With LDA, we obtain for a sheet of MoS2 (remark: without LO-TO splitting) a highest zone-center phonon of 478 cm⁻¹.